low-density a-InGaZnO4 (ρ = 4.75 g/cm³), O atom (bonded to 1 In, 1 Ga and 2 Zn; 3.20 Å from the defect) at an O vacancy (charge 0; the missing O was bonded to 1 In, 1 Ga and 2 Zn; nearest metals Zn at 2.1 Å, Ga at 2.2 Å, In at 2.3 Å, Zn at 2.4 Å and Zn at 3.0 Å)
functional: r²SCAN
remark: not checked against measurements; a learned potential made the glass; with the core hole its sign may differ
O 1s XPS binding energy shift (initial-state approximation) referenced to the mean of all O sites in the defect-free film: 0.20 eV
initial-state ΔBE(O 1s) vs. the same atom without the defect: -0.13 eV